compound; case; theory; remark; change in polarization across the wall, with oxygen crossing the cation plane [μC/cm2]
(110) 180° domain wall in orthorhombic Pca21 Hf0.5Zr0.5O2; with the tetragonal pattern kept and the polar layers in register, cations ordered in planes that alternate along c; r²SCAN+rVV10; not checked against measurements; 134.4